Calculated properties

rev-vdW-DF2//r2SCAN+rVV10 predicts that H$_2$S on a GaN(0001) slab with 75% as many F as top Ga atoms (coverage 0.95 per nm², intact) (remark: not checked against measurements; the slab has an unscreened polarization field; a bond of the surface opens) has an adsorption energy (negative if bound) of -1.42 eV.

transition-state theory on optB88-vdW//r2SCAN+rVV10 predicts that the reaction iPrOH → C3H7O* + H* (by C-H scission, on the surface's metal atoms; iPrOH = isopropanol) on bare TiN(100) (1.16 nm² cell, gas at 10 Pa) (remark: r2SCAN+rVV10 missed its lab check on sticking probabilities; with estimated vibrations) has a log10 of the reverse rate constant in s⁻¹ (250 °C) of 2.5 and a log10 of the reaction probability per collision (250 °C) of -12.3.

r2SCAN ΔSCF on r2SCAN+rVV10 geometries gives a surface Mg atom (bonded to 5 O, and to O of the adsorbate; level with the adsorbate-free surface's top heavy atom; one of 2 alike) beside intact adsorbed H2O2 on clean MgO(100) (coverage 0.71 per nm²) (remark: its calibration, in a metal, may not carry over) a core-level Mg 2p3/2 binding energy (from the vacuum level of the adsorbate-free surface, calibrated to one measured line) of 53.98 eV.

PBEsol on r2SCAN geometries predicts that a single interstitial Ti atom in a-Ta$_4$N (relaxed from the largest voids, mean over sites) (remark: the same calculation in r2SCAN missed its lab check; a learned potential made the glass; single hops understate the barrier to diffusion) has a barrier of the easiest single hop of 2.24 eV and a solution energy at the easiest hop's saddle (against bulk Ti) of 1.89 eV.

DFT (r2SCAN) predicts that an In atom (neighbours O at 2.11, 2.12, 2.17, 2.20, 2.25 and 2.54 Å; nearest metal In at 3.21 Å; 2.58 Å from the defect) at interstitial H (charge +1; as a hydroxyl; nearest metals In at 2.6 Å, In at 2.6 Å, In at 2.6 Å, In at 3.1 Å and In at 3.5 Å) in In$_2$O$_3$ in the amorphous phase (remark: not checked against measurements; a learned potential made the glass; without the cell's charged background, about 0.2 eV higher per unit of positive charge; with the core hole its sign may differ) has an initial-state In 1s binding-energy shift (relative to its element's mean in the defect-free film) of 0.39 eV and an initial-state In 1s binding-energy shift (relative to the same atom without the defect) of 0.39 eV.

B2GP-PLYP-D3(BJ)//ωB97X-D3(BJ) predicts that the gas-phase dissociative electron attachment e⁻ + InMeCl → InMe⁻ + Cl (remark: not checked against measurements) has a thermochemical threshold energy at 0 K of 2.60 eV.

DFT (r2SCAN) predicts that an In atom (bonded to 6 O; 3.72 Å from the defect) at an O vacancy holding one H (charge +1; as H on metal; the missing O was bonded to 2 In and 1 Ga; nearest metals Ga at 1.9 Å, In at 2.0 Å, In at 2.4 Å, Ga at 3.3 Å and Zn at 3.4 Å) in amorphous InGaZnO4 (cooled at 3 K/ps) (remark: not checked against measurements; a learned potential made the glass; without the cell's charged background, about 0.2 eV higher per unit of positive charge; with the core hole its sign may differ) has an initial-state In 1s binding-energy shift (relative to its element's mean in the defect-free film) of 0.07 eV and an initial-state In 1s binding-energy shift (relative to the same atom without the defect) of 0.06 eV.

harmonic transition-state theory on RPBE//rev-vdW-DF2 predicts that the reaction Mo(OH)F4* → MoF4* + OH* on Mo(110) has a log10 of the forward rate constant in s⁻¹ (200 °C) of 12.4, a log10 of the forward rate constant in s⁻¹ (300 °C) of 12.5, a log10 of the forward rate constant in s⁻¹ (400 °C) of 12.6 and a log10 of the backward rate constant in s⁻¹ (300 °C, per site at unit coverages) of 7.5.

DFT (LDA) gives Y-doped polar orthorhombic ZrO$_2$ (Pca2₁) with Y on 6.25% of cation sites and charge-compensating vacancies on 1.56% of O sites ((001) film at -2% biaxial strain, one quasi-random Zr30Y2O63 cell, single domain, axis 1 the long one and 3 along the polarization as counted from fluorite) (remark: not checked against measurements) an elastic constant C44 of 82 GPa, an elastic constant C55 of 86 GPa and an elastic constant C66 of 127 GPa.

RPA+rSE@PBEsol//r2SCAN+rVV10 predicts that SiCl$_4$ on the bare AlN(10-10) surface (coverage 1.08 per nm², intact) (remark: not checked against measurements; at best metastable, as a reacted form is lower in r2SCAN+rVV10) has an adsorption energy (negative if bound) of -0.68 eV.

RPBE//rev-vdW-DF2 gives CHCCHCHCHCHO* → CHCCHCCHCHO* + H* on Ru(0001) an activation barrier from the adsorbed reactant of 0.41 eV.

RPBE on rescaled r2SCAN geometries predicts that a free-standing 0.71 nm thick (100) film of CoSi2 (Fm-3m) (5 atomic layers, both faces Si-terminated, with 7.1 F atoms/nm² adsorbed in an ordered layer on the top face) has a density of states at the Fermi level (per atom of the conductor) of 0.479 states/(eV atom).

HSE06 (partly with r2SCAN force constants) + T-matrix and Boltzmann transport gives rhodium substituting for carbon (Rh$_\text{C}$) in beta-silicon carbide (charge +1, no free-carrier scattering, 1e20 defects/cm³, 300 K, relaxation-time approximation) (remark: the same calculation in r2SCAN missed its lab check on dopants that give free carriers; the defect's scattering is probably a little low; may not be converged in the phonon mesh; from a small supercell, whose images affect the defect strongly) a phonon frequency (below which 50% of the heat is carried) of 4.8 THz and a phonon mean free path (below which 50% of the heat is carried) of 270 nm.

ωB97M-V//ωB97X-D3(BJ) predicts that the gas-phase ion-pair formation e⁻ + GeHFCl → GeHF⁺ + Cl⁻ + e⁻ (remark: not checked against measurements) has a thermochemical threshold energy at 0 K of 8.66 eV.

rev-vdW-DF2 gives one arsenic atom incorporated on the ruthenium sublattice of RuAl at 4.2 Å below the Al/Ru-terminated (110) face (remark: this method missed its lab check on pure metals) a substitution energy (As taken from gaseous AsH3 minus 3/2 H2, Ru returned to solid Ru) of 0.45 eV.

transition-state theory on optB88-vdW//r2SCAN+rVV10 predicts that the reaction O-H* + HfCl4 → O-HfCl3* + HCl at a full inhibitor layer of butanethiol (bound by BuSH → C4H9S* + H*; 0.7 per nm²) on dried non-crystalline SiO$_2$ featuring exposed, strained Si sites and free OH groups at an areal density of 1.4 nm⁻² (1.45 nm² cell, gas at 10 Pa) (remark: not checked against measurements; one patch of a glass that a learned potential made; the slab has a lower form; with estimated vibrations) has a Arrhenius activation energy of the reaction from the adsorbed state (250 °C) of 0.72 eV, a log10 of the rate constant of the reaction from the adsorbed state in s⁻¹ (250 °C) of 6.2, a log10 of the reverse rate constant in s⁻¹ (250 °C) of 11.8 and a log10 of the reaction probability per collision (250 °C) of -1.3.

rev-vdW-DF2 predicts that the reaction SiH3N(C(CH3)(NCH3))(CH3)* → SiH2N(C(CH3)(NCH3))(CH3)* + H* on Ni/Si-terminated NiSi(111) (remark: not checked against measurements) has a reaction energy (each species adsorbed separately) of -0.77 eV.

HSE06 on r2SCAN+rVV10 geometries predicts that Al-doped polar orthorhombic ZrO$_2$ (Pca2₁) with Al on 6.25% of cation sites and charge-compensating vacancies on 1.56% of O sites (stress-free, one quasi-random Zr30Al2O63 cell, uniform polarization reversal with the polar and spacer layers swapping roles) (remark: not checked against measurements) has a switching barrier of 25.0 meV per formula unit.

DFT (r2SCAN) gives 6.25 cat.% Gd + 3.12 cat.% Ti co-doped tetragonal ZrO$_2$ (P42/nmc) with compensating O vacancies on 1.56% of O sites (stress-free, one quasi-random Zr29Gd2TiO63 cell) (remark: not checked against measurements) a mean optical permittivity of 5.04.

rev-vdW-DF2 gives the reaction SiH3N(CH3)2* → N(CH3)2* + SiH3* on Si-terminated IrSi(011) (axes b < a < c) precovered with 3.8 PF3 per nm² (1.57 nm² cell) (remark: this method missed its lab check on clean surfaces' barriers; only an estimate, as no saddle converged) an activation barrier from the adsorbed reactant of 1.49 eV and an energy of the transition state relative to the gas-phase reactant of 0.76 eV.

DFT (r2SCAN) gives polar orthorhombic (Pca21) Hf$_{0.5}$Zr$_{0.5}$O$_2$ ((111) film at +3% biaxial strain, one quasi-random Hf16Zr16O64 cell, uniform polarization reversal with the polar and spacer layers swapping roles) (remark: not checked against measurements; another path to the same state is lower) a switching barrier of 29.7 meV per formula unit.

ωB97M-V//ωB97X-D3(BJ) predicts that the gas-phase ion-pair formation e⁻ + GaH2(OiPr) → GaH(OiPr)⁺ + H⁻ + e⁻ (remark: not checked against measurements) has a thermochemical threshold energy at 0 K of 9.37 eV.

binary-encounter-Bethe (BEB) theory on Hartree-Fock orbitals with an ωB97M-V threshold gives gaseous BMe(OMe) (name: methoxo(methyl)boron) (remark: not checked against measurements) a peak total electron-impact ionization cross section of 9.08 Å² and an electron energy at the peak of the ionization cross section of 78 eV.

r2SCAN+rVV10 predicts that Pca2₁ ZrO$_2$ with La on 6.25% and Ta on 6.25% of the cation sites (stress-free, one quasi-random Zr28La2Ta2O64 cell, uniform polarization reversal through the tetragonal structure) (remark: not checked against measurements) has an energy of the reversed state relative to the start, with the dopants left in place of -6.3 meV per formula unit and a spontaneous polarization (half the charge switched along c) of 51.3 μC/cm².